Simulation summary

Within DFT-HSE06, BeAg2GeSe4 (I-42m) is found to have a calculated band gap E<sub>g</sub> of 0.87 eV.

Ag3Cd2BiO6 (C2/m) (-3% biaxial strain in the (010) plane) was studied in DFT-r2SCAN (remark: without LO-TO splitting), where its top zone-centre optical mode equals 625 cm^-1.

Within DFT-PBEsol, Sr2TlTaO6 (Fm-3m) is found to have an elastic constant C<sub>11</sub> of 256.5 GPa, an elastic constant C<sub>12</sub> of 94.33 GPa and an elastic constant C<sub>44</sub> of 11.97 GPa.

Pt3Cd (Pm-3m) was studied in r2SCAN+rVV10, where its cell volume per atom equals 16.0 Å3/atom.

Co<sub>4</sub>V<sub>4</sub>SiGe<sub>3</sub> (P-43m, no. 215) (under an applied pressure of 16 GPa) was studied in revM11, where its calculated band gap E<sub>g</sub> equals 5.96 eV.

Within DFT-PBEsol, Au<sub>2</sub>Cr (P6<sub>3</sub>/mmc, no. 194) (remark: not the ground state) is found to have a near-Fermi-level density of states (DOS, window half-width ≈ 0.2 eV) of 0.939 states/eV per atom, a spin polarization near the Fermi level of 12.72 % and a largest local spin magnetic moment μ<sub>spin</sub> of 3.383 Bohr magnetons.

YSc2InN4 (Pmm2) (-1% biaxial strain in the (010) plane) was studied in DFT-r2SCAN, where its E<sub>strained</sub> − E<sub>unstrained</sub> equals 3.278 meV/atom and its ⟨σ<sub>∥</sub>⟩ (tension positive) equals -4.036 GPa.

Within PET-OMAD-S (machine-learned potential), Ca2Rh2Hg (Immm) is found to have a heat of formation of -0.39 eV/atom.